Simulation summary

| crystal | case | functional | shortest silver bond at the most stable domain-wall position [Å] | QTAIM (Bader) net charge of Ag at its lowest-energy position at the domain wall [e] | shortest Ag bond length in the preferred domain [Å] | net atomic charge of Ag from Bader analysis, preferred domain [e] |
|---|---|---|---|---|---|---|
| Ag-on-Li substitutional defect at the 180° ferroelectric domain wall parallel to (11$\bar{2}$0) in R3c LiNbO$_{3}$ | the Y wall, charge 0, defect at (0.25, 0.25, 0.25) of the non-polar parent's rhombohedral cell, one defect per 82 Å² of wall | r²SCAN+rVV10 | 2.16 | 0.68 | 2.18 | 0.68 |